Simulation summary

According to harmonic transition-state theory on optB88-vdW//rev-vdW-DF2, the reaction SiCl* + H* → HCl* + Si* on Si-terminated Mo3Si(110) (remark: the same calculation in rev-vdW-DF2 missed its lab check on barriers; only an estimate, as no saddle converged) has a base-10 logarithm of the per-site forward rate constant in s⁻¹ at 200 °C and unit coverages of 2.7, a base-10 logarithm of the per-site forward rate constant in s⁻¹ at 300 °C and unit coverages of 4.6, a base-10 logarithm of the per-site forward rate constant in s⁻¹ at 400 °C and unit coverages of 6.0 and a log10 k_b (s⁻¹ per site, unit coverages) at 300 °C of 10.0.
At the transition-state theory with Eckart tunneling on ωB97M-V//ωB97X-D3(BJ) level, the gas-phase reaction RuO4 + SiF(OH)(OSiH3)2 → RuO3(OSiF(OSiH3)2)(OH) (second reactant: a molecular model of a silanol beside a fluoride; surface modeled: silica) (remark: not checked against measurements) shows a base-10 logarithm of the limiting high-pressure rate constant k_∞ in cm³ molecule⁻¹ s⁻¹ at 100 °C of -31.8, a base-10 logarithm of the limiting high-pressure rate constant k_∞ in cm³ molecule⁻¹ s⁻¹ at 200 °C of -28.4, a base-10 logarithm of the limiting high-pressure rate constant k_∞ in cm³ molecule⁻¹ s⁻¹ at 300 °C of -26.2 and a base-10 logarithm of the limiting high-pressure rate constant k_∞ in cm³ molecule⁻¹ s⁻¹ at 400 °C of -24.6.